Computed values

We ran binary-encounter-Bethe (BEB) theory on G0W0 levels//ωB97X-D3(BJ) on gaseous Mo(NtBu)(NH2)2 (name: diamido(tert-butylimido)molybdenum) (remark: not checked against measurements; a ground state's spin is unsure) and found that its electron-impact ionization rate constant (Maxwellian EEDF, T<sub>e</sub> = 2 eV) is 2.1e-15 m³/s, its electron-impact ionization rate constant (Maxwellian EEDF, T<sub>e</sub> = 3 eV) is 1e-14 m³/s, its electron-impact ionization rate constant (Maxwellian EEDF, T<sub>e</sub> = 5 eV) is 4.9e-14 m³/s and its electron-impact ionization rate constant (Maxwellian EEDF, T<sub>e</sub> = 10 eV) is 2.1e-13 m³/s.

We ran r2SCAN+rVV10 on the reaction Si-H* + Ti(NMe2)4 → Si-Ti(NMe2)3* + HNMe2 (ligand exchange on a hydrogen-ended surface) on H-terminated Si(110) (one H per surface Si atom) (calculated in a cell of 1.25 square nanometers) (remark: its k-points omit Γ, so the gap may be too wide) and found that its position of the slab's highest filled level on the vacuum scale prior to the reaction step is -5.31 eV, its vacuum-aligned lowest empty level of the slab before the surface reaction is -3.23 eV, its vacuum-referenced highest occupied level of the reacted slab once any volatile product has desorbed is -4.28 eV and its energy of the slab's lowest unoccupied state relative to the vacuum level after reaction and removal of any gas-phase product is -2.25 eV.

When the aqueous cleavage of the Mo-O bond of MoO2(OH)-OMoO2OH (a cluster model of MoO3) by oxalic acid (3 further explicit waters, etchant at 1 mol/L, a path on which the metal first binds the new group) is calculated with ωB97M-V/C-PCM//B3LYP-D4 (remark: this method missed its lab check; rough, as its top isn't a saddle; the metal has fewer neighbors than in many solids, so may react far more easily than its film; the metal may hold too few waters; ωB97M-V's barriers on metals are below measured ones; forms with a further bridge, which can be much lower, were left out), the Gibbs free energy barrier at 25 °C (largest rise from the reactants or any preceding minimum) is 34.7 kJ mol⁻¹ and the log₁₀(k<sub>TST</sub>/s⁻¹) per bond (25 °C, [etchant] = 1 M) is 6.7.

When gas-phase SiH<sub>2</sub>Cl<sub>2</sub> activation by Ru(CH<sub>2</sub>CHCHCH<sub>2</sub>)(CO)<sub>2</sub> through oxidative addition to yield RuH(CH<sub>2</sub>CHCHCH<sub>2</sub>)(SiHCl<sub>2</sub>)(CO)<sub>2</sub> is calculated with r2SCAN-D4//ωB97X-D3(BJ) (remark: the same calculation in ωB97M-V missed its lab check on transition metals' reaction enthalpies; a species has a lower, rearranged form; the bond is only partly broken in the product), the 298 K reaction enthalpy is -128.3 kJ mol⁻¹.

When diffusion of interstitial bromine in TiAl (space group P4/mmm) is calculated with r2SCAN+rVV10 on rescaled r2SCAN geometries (remark: not checked against measurements; run without spin, though r2SCAN would give the crystal moments), the migration energy for three-dimensional diffusion excluding zero-point energy is 1.72 eV and the E<sub>m</sub> for 3D diffusion (incl. r2SCAN ZPE) is 1.71 eV.

We ran r2SCAN on HSE06 geometries on Au on Ga's site in wurtzite GaN (space group P63mc) (charge 0, spin 1, about Cs symmetry, nucleus: Ga with 4 N at 1.93 to 1.95 Å, 3.32 Å from the atom with the most spin, mean of 2 alike) (remark: the ground state is unsure; the isotropic part lacks core polarization; in a test radical the isotropic part was over 25% off the all-electron value) and found that its Fermi contact term for ⁶⁹Ga is -31.3 MHz and its b(⁶⁹Ga) (axial hf term, A∥ = a + 2b) is -0.55 MHz.

When the decomposition of adsorbed CH<sub>3</sub>OH to adsorbed CH<sub>3</sub>O and adsorbed H on silicon-terminated HfSi(210) (indexed with b < c < a) is calculated with rev-vdW-DF2 (remark: this method missed its lab check), the transition-state energy relative to the adsorbed reactant is 0.54 eV and the apparent activation energy relative to the gas-phase reactant is -0.62 eV.

When gaseous Al(nPr)Cl (name: chloro(propyl)aluminium) is calculated with G0W0@ωB97X-D3(BJ)//ωB97X-D3(BJ) (remark: not checked against measurements), the IE of occupied level 13, numbered from the top with degenerate levels merged is 19.6 eV, the IE of occupied level 14, numbered from the top with degenerate levels merged is 22.2 eV, the IE of occupied level 15, numbered from the top with degenerate levels merged is 24.7 eV and the IE of occupied level 16, numbered from the top with degenerate levels merged is 24.8 eV.

We ran DFT (r2SCAN) on a Zn atom (bonded to 4 O; 3.73 Å from the defect) at interstitial H (charge -1; as a hydroxyl; nearest metals Ga at 2.4 Å, Zn at 2.6 Å, Zn at 2.7 Å, Zn at 2.8 Å and Zn at 2.8 Å) in gallium zinc oxide (amorphous, 1 Ga per 5 Zn) (remark: such values missed their lab check; a learned potential made the glass; metals trap two of the electrons, and in HSE06 such forms are almost never as stable as charge +1; includes a lasting rearrangement of the glass) and found that its ⁶⁷Zn quadrupole coupling C_Q (eQV_zz/h) is -15.4 MHz and its η (EFG) is 0.88.

When the protonolysis reaction VCl<sub>4</sub> + CH<sub>3</sub>CH(CH<sub>3</sub>)OH → V(CH<sub>3</sub>CH(CH<sub>3</sub>)O)Cl<sub>3</sub> + HCl in the gas phase is calculated with PW6B95-D3(BJ)//ωB97X-D3(BJ) (remark: the same calculation in ωB97M-V missed its lab check on activation energies), the enthalpy of activation at 298 K (doublet pathway, from separated reactants) is 6.7 kJ mol⁻¹.

We ran HSE06 ΔSCF on r2SCAN geometries on the O atom (of those within 4 Å) whose 1s level changes most at an O vacancy (charge 0) in Ga<sub>2</sub>O<sub>3</sub> in the amorphous state (remark: not checked against measurements; a learned potential made the glass; some sites include a lasting rearrangement of the glass) and found that its avg. ΔBE(O 1s) (33 sites, vs. mean O BE of the defect-free film) is 0.04 eV, its ΔBE(O 1s) relative to the O mean in the defect-free film (min of 33 sites) is -0.94 eV, its ΔBE(O 1s) relative to the O mean in the defect-free film (max of 33 sites) is 0.78 eV, its dispersion (1 s.d.) of oxygen 1s core-level shifts among 33 sites is 0.52 eV and its O 1s core-level shift (CLS) averaged over the 28 sites with 3 Ga as bonded neighbours and referenced to the mean O binding energy in the defect-free film is 0.07 eV.

We ran r2SCAN+rVV10 on Y,Ta-codoped polar orthorhombic Hf<sub>0.5</sub>Zr<sub>0.5</sub>O<sub>2</sub> (Pca2₁) with 6.25% Y and 6.25% Ta on the cation sites ((001)-oriented film at 0% epitaxial strain, biaxial, one Hf<sub>14</sub>Zr<sub>14</sub>Y<sub>2</sub>Ta<sub>2</sub>O<sub>64</sub> special quasirandom structure, uniform switching in which polar layers become spacers and vice versa) and found that its average displacement of the anions with respect to the cations is 0.568 Å and its anion effective charge Z<sub>eff</sub> averaged over its displacement is -1.96 e.

We ran DFT (r2SCAN) on an In atom (with a share of the trapped electrons; neighbours O at 2.15, 2.22 and 2.33 Å; nearest metal Zn at 3.01 Å; 2.03 Å from the defect) at an O vacancy with one H 4.0 Å away (charge -1; as H on metal; the missing O was bonded to 2 In and 1 Ga; the metals nearest to the vacant site are Zn at 1.7 Å, In at 2.0 Å, In at 2.5 Å, Zn at 3.0 Å and Ga at 3.5 Å) in amorphous InGaZnO<sub>4</sub> cooled from the melt at 270 K/ps (remark: such values missed their lab check, which had only other elements; a learned potential made the glass; it may ionize in a larger cell; metals trap two of the electrons, and in HSE06 such forms are almost never as stable as charge +1) and found that its ¹¹⁵In NMR quadrupolar coupling parameter C_Q is 234 MHz and its η (EFG) is 0.67.

When Ni migration by the vacancy mechanism in Ti (space group P63/mmc) (on Ti's site, paired with a vacancy of Ti) is calculated with optB86b-vdW on r2SCAN geometries (remark: not checked against measurements; a lower path may be missing), the in-plane migration barrier, (001) plane is 0.76 eV and the highest transition-state energy among the impurity hops, referenced to the ground-state impurity–vacancy complex is 0.76 eV.

We ran r2SCAN with half a core hole on an O atom (neighbours Ga at 1.84 Å (which has 4 O), Ga at 1.86 Å (4 O), Zn at 2.13 Å (4 O), In at 2.62 Å (6 O)) in non-crystalline In–Ga–Zn oxide with [In]:[Ga]:[Zn] = 3:2:1 (sample 3, generated by quenching, no defect introduced, smeared by 1 eV, energy axis anchored to the peak position measured for ZnO) (remark: not checked against measurements; a learned potential made the glass) and found that its absolute height of the 1st of 3 peaks in the oxygen K-edge absorption spectrum is 1.30 Mb, its O K-edge absorption cross section at the 2nd of 3 peaks is 1.16 Mb and its O K-edge XANES peak cross-section (peak 3 of 3) is 0.53 Mb.

When one Ne atom in MgAl<sub>2</sub>O<sub>4</sub> in the amorphous state (lowest-energy site in one cell, centered 2.46 Å from the nearest atom of the pristine glass, shortest contact Ne–O 2.58 Å) is calculated with r2SCAN+rVV10 (remark: not checked against measurements; a learned potential made the glass), the dissolution energy (referenced to the free gas, negative if favorable) is 0.27 eV and the zero-point correction to the dissolution energy is 0.03 eV.

We ran transition-state theory on PBEsol with r2SCAN+rVV10's prefactor on a single Al adatom at a B step (with a triangular microfacet) of Os(0001) (remark: the same calculation in r2SCAN+rVV10 missed its lab check on barriers) and found that its per-path rate constant for adatom hopping on the terrace at 25 °C is 2.1e+08 s⁻¹, its per-path rate constant for adatom hopping on the terrace at 100 °C is 1.5e+09 s⁻¹, its per-path rate constant for adatom hopping on the terrace at 250 °C is 1.5e+10 s⁻¹ and its per-path rate constant for adatom hopping on the terrace at 400 °C is 5.3e+10 s⁻¹.

When the decomposition of RuCl2(CO)3* to RuCl(CO)3* + Cl* over aluminum-terminated RuAl(100) with preadsorbed ruthenium (22.3 atoms/nm²) (periodic surface cell of 1.07 square nanometres) is calculated with rev-vdW-DF2 (remark: the layer has a lower arrangement that the search missed; the layer rearranges into a lower form than its reference; the layer is metastable), the d<sub>TS</sub>(Ru-Cl), breaking bond is 3.04 Å, the abs(ν<sub>imag</sub>) at the TS, rigid slab is 67 1/cm, the transition-state net Bader charge of the adsorbate is -1.38 e and the ZPE correction to the forward barrier is -0.01 eV.

We ran DFT (r2SCAN) on a tin substitutional on nickel in Ni<sub>2</sub>Si (space group Pnma) (most favorable crystallographically distinct site) (remark: not checked against measurements) and found that its Sn impurity formation energy, referenced to bulk Sn and bulk Ni is 3.57 eV.

We ran r2SCAN+rVV10 on rescaled PBEsol geometries on the N adatom on the (111) surface of Rh (space group Fm-3m) (unreconstructed vicinal (332) surface, close-packed B-type steps (triangular microfacet), terrace width 12.3 Å, one N atom per 8.0 Å of step length) (remark: this method missed its lab check; run without spin, though the metal is nearly magnetic) and found that its E<sub>terrace</sub> − E<sub>step</sub> (total energies at the most stable site of each kind, positive if the step is preferred) is -0.09 eV, its ΔE<sub>step</sub> per unit step length (N, terrace → step) is 12 meV/Å, its log₁₀ of the step/terrace Boltzmann population ratio per site at 25 °C (lowest-energy site of each, dilute limit) is -1.6, its log₁₀ of the step/terrace Boltzmann population ratio per site at 200 °C (lowest-energy site of each, dilute limit) is -1.0 and its log₁₀ of the step/terrace Boltzmann population ratio per site at 400 °C (lowest-energy site of each, dilute limit) is -0.7.

We ran rev-vdW-DF2//r2SCAN+rVV10 on NF<sub>3</sub> on the Si<sub>0.5</sub>Ge<sub>0.5</sub>(100) surface bearing OH on Si and H on Ge of every dimer in the alternate-side configuration (coverage 0.82 per nm², reacted: split into NF2 (on Ge) and F (on Si), 1 F-N bond opened) (remark: not checked against measurements; one random arrangement of the alloy; other products may be lower) and found that its reactive adsorption energy relative to the gas-phase molecule (negative = exothermic) is -3.31 eV.

When an extra Ta atom in amorphous Al2O3 (charge +3, mean over cells' lowest sites) is calculated with DFT (r2SCAN) (remark: a learned potential made the glass), the Bader charge of Ta is 2.09 e and the total magnetization is 1 μ_B.

We ran DFT (r2SCAN) on a palladium substitutional on silicon in Ti<sub>3</sub>SiC<sub>2</sub> (space group P6<sub>3</sub>/mmc) (remark: not checked against measurements) and found that its Pd impurity formation energy, referenced to bulk Pd and bulk Si is 0.39 eV.

We ran HSE06 on r2SCAN geometries on an O atom (bonded to 1 In and 3 Zn at 1.95 to 2.28 Å) (the higher in coupling of 2 such) in indium zinc oxide (amorphous, 1 In per 3 Zn) (pristine, quenched model 5) (remark: such values missed their lab check; a learned potential made the glass) and found that its ¹⁷O quadrupole coupling C_Q (eQV_zz/h) is 3.15 MHz.